DFT results

According to DFT (PBE), a sheet of BiSbS3 has a formation energy per atom of -0.28 eV atom⁻¹.
According to DFT (PBEsol), Ta3HfC4 (No. 215) has a formation energy per atom of -0.14 eV atom⁻¹.
According to PBE+D3, Al4GaSb5 (No. 44) (remark: doubtful: it includes the strain energy of another functional's geometry) has a formation energy per atom of -0.15 eV atom⁻¹.
According to PBE+D3(BJ), a two-dimensional crystal of SnSSe (No. 12) (1 layer) has a formation energy per atom of -0.36 eV atom⁻¹.